{"compound": "SiMe4 adsorbed on bare CoSi2(111), ending in a Si-Co-Si trilayer", "system": "0.91 intact molecules per nm²", "method": "vdW-DF2", "remark": "not checked against measurements", "adsorption energy (negative if bound) [eV]": -0.36}
{"compound": "the gas-phase dissociative electron attachment e⁻ + Mo(O2CH)2 → Mo(O2CH) + O2CH⁻", "method": "CCSD(T)//ωB97X-D3(BJ)", "remark": "not checked against measurements", "thermochemical threshold energy at 0 K [eV]": 2.10}